First-principles data

With DFT (r2SCAN), we obtain for a statistically disordered mixed crystal of Pb0.75Rh0.25O2 (space group P42/mnm) an average sphere-integrated spin moment magnitude per Rh atom of 0.52 μB.
With HSE06 on a learned potential's paths, we obtain for In vacancy hopping in ε-diindium trisulfide (ion charge: 3, path: the easiest) a migration energy barrier of 1.07 eV.
Calculations on a dilute Ga solute in TiW3 (space group Fm-3m) with DFT (r2SCAN) (remark: it replaces W; with a chemical potential of -0.11 eV for the replaced atom) yield a solution energy referenced to the solute's elemental chemical potential of -0.39 eV.
With r²SCAN with HSE06 band edges, we obtain for a Li interstitial defect (Li_i) in tetragonal magnesium difluoride (growth conditions most conducive to defect formation) (remark: further charges may be stable) an E_form (EF at midgap) of -1.36 eV.